{"compound": "In3GaP3As", "space_group": "Pm", "system": "-1.5% equibiaxial strain in (001)", "method": "HSE06", "theoretical band gap [eV]": 1.23}